{"compound": "LaAu6Si2", "space_group": "P4/mmm", "method": "PBEsol+SOC", "density of states within about 0.2 eV of the Fermi level [states/eV per atom]": 0.362}
{"compound": "Y3Au2Cu3", "space_group": "P-62m", "method": "SG4", "density of states within about 0.2 eV of the Fermi level [states/eV per atom]": 0.799}
{"compound": "Ti4O5", "space_group": "I4/m", "method": "HSE12s", "density of states within about 0.2 eV of the Fermi level [states/eV per atom]": 0.204}
{"compound": "Ti3MoRu3Co", "space_group": "P4mm", "method": "PBEsol+SOC", "density of states within about 0.2 eV of the Fermi level [states/eV per atom]": 0.624, "largest spin moment on one atom [μB]": 1.221, "largest orbital moment on one atom, in size [μB]": 0.055}
{"compound": "BaPt2P", "space_group": "I41/amd", "system": "(110) in-plane biaxial strain of +4.5%, no out-of-plane cell relaxation", "method": "GGA-PBEsol", "density of states within about 0.2 eV of the Fermi level [states/eV per atom]": 0.357, "energy relative to the unstrained cell [meV/atom]": 66.39, "mean in-plane stress, positive in tension [GPa]": 8.254}
{"compound": "Pb3Hg2Se2Te3", "space_group": "Immm", "method": "OFR2", "density of states within about 0.2 eV of the Fermi level [states/eV per atom]": 0.156}
{"compound": "Ta5Te2", "space_group": "I4/mmm", "method": "LDA", "density of states within about 0.2 eV of the Fermi level [states/eV per atom]": 0.698}
{"compound": "TaNb3Mo3Al", "space_group": "R3", "system": "under biaxial strain of +1.5% in the (11-20) plane", "method": "r²SCAN", "density of states within about 0.2 eV of the Fermi level [states/eV per atom]": 0.591, "energy relative to the unstrained cell [meV/atom]": 7.357, "mean in-plane stress, positive in tension [GPa]": 4.806}
{"compound": "TaW2Ga", "space_group": "Ama2", "system": "at the lattice parameters of TaW2Sn", "method": "AM05", "density of states within about 0.2 eV of the Fermi level [states/eV per atom]": 0.450}
{"compound": "Rh4Co5", "space_group": "I4/mmm", "method": "SOGGA", "density of states within about 0.2 eV of the Fermi level [states/eV per atom]": 1.411, "spin polarisation near the Fermi level [%]": -13.52, "largest spin moment on one atom [μB]": 1.573}
{"compound": "AgCu8", "space_group": "P-31m", "method": "LDA", "remark": "doubtful", "density of states within about 0.2 eV of the Fermi level [states/eV per atom]": 0.264}
{"compound": "Ag2Al", "space_group": "Cmmm", "system": "-0.5% [010] uniaxial strain", "method": "r²SCAN", "density of states within about 0.2 eV of the Fermi level [states/eV per atom]": 0.245, "energy relative to the unstrained cell [meV/atom]": 0.120, "uniaxial stress, positive in tension [GPa]": -0.494}